Calculated properties

crystal & symmetry & functional & near-Fermi-level density of states (DOS, window half-width ≈ 0.4 eV) [states/eV per atom] & enthalpy of mixing ΔH_mix from the Pm-3m end members MgPt3 and ZnPt3 [meV/atom] \\
\hline
MgZnPt6 & Fm-3m, no. 225 & r2SCAN & 0.739 & 2.624 \\